Simulation summary

Within LAK with a full core hole on r²SCAN geometries, an O atom (neighbours Zn at 1.96 Å (which has 4 O), Zn at 1.98 Å (4 O), In at 2.19 Å (6 O), In at 2.22 Å (4 O); 2.51 Å from the defect) at an O vacancy (charge 0; the missing O was bonded to 2 In and 1 Zn; nearest metals In at 1.6 Å, In at 1.7 Å, Zn at 2.2 Å, Ga at 3.2 Å and Zn at 3.3 Å) in amorphous InGaZnO₄ with a low mass density of 5.24 g cm⁻³ (broadening = 1 eV, energy calibrated to expt. ZnO peak) (remark: not checked against measurements; a learned potential made the glass) is found to have an O K-edge absorption cross section at the 1st of 2 peaks of 0.99 Mb and a X-ray absorption cross-section σ at the 2nd of 2 O K-edge peaks of 0.76 Mb.